Simulation summary

1. monoclinic HfO2 (space group P21/c), S on O's site next to W on Hf's site, charge +1, spin 1/2, on the O site with 4 Hf at a mean 2.20 Å, about C1 symmetry, nucleus: Hf with 7 O at 2.03 to 2.24 Å, 3.23 Å from the atom with the most spin: DD-PBE0 on HSE06 geometries (remark: hardly checked against measurements for such a metal; the isotropic part lacks core polarization) A_iso(¹⁷⁷Hf) 10.0 MHz, ¹⁷⁷Hf dipolar HFC A_dip (A∥ = A_iso + 2A_dip) 0.51 MHz